{"formula": "In-Al-Bi compound InAlBi₂", "sg": "R3̄m, rhombohedral", "xc": "DFT (r2SCAN)", "volume [Å³/atom]": 28.4}